Calculated properties

r²SCAN+rVV10 run on LaAuBi2 [I4/mmm, tetragonal] finished: magnitude of e²qQ/h at the Au site = 48.9 MHz, highest-frequency Au NQR line = 24.4 MHz
r2SCAN run on Rh4Ir4Pt [I4/mmm, tetragonal], 193Ir Mössbauer spectroscopy finished: nuclear quadrupole splitting of Ir = -0.36 mm/s, zz component of the Ir electric-field-gradient tensor in its principal axis system = -2.33 ×10²¹ V/m², Ir-site field-gradient asymmetry parameter = 0.06